DFT results

1. BeTiO3 (Cc): DFT-r2SCAN ΔEf -3.07 eV per atom